Computed values

electron-impact fragmentation of IrHF gas into the cation IrF⁺ and the atomic anion H⁻ by r²SCAN-D4//ωB97X-D3(BJ) (remark: not checked against measurements; a ground state's spin is unsure) => reaction threshold energy from thermochemistry at 0 K 11.69 eV